r²SCAN run on Zr5Al2Sb in I4/mcm finished: quadrupole coupling size (Sb) = 27.9 MHz, highest NQR line (Sb) = 8.36 MHz